Computed values

Formula, Symmetry, Functional, Result
GaB3AsBi3, "Cm, no. 8", DFT-PBEsol, N(E) within ~0.4 eV of EF 0.056 states/eV per atom; Voigt–Reuss–Hill shear modulus 54.16 GPa; Hill Young's modulus EH 131.6 GPa; highest Γ-point phonon frequency of the simulation cell 582.6 cm^-1; ΔH_mix relative to Ga4AsBi3 (I-42m) and B4AsBi3 (I-42m) 83.03 meV/atom; Poisson's ratio (Hill) 0.215
W4Cr, "I4/m, no. 87", DFT-HSE06, mean atomic volume 15.0 Å³/atom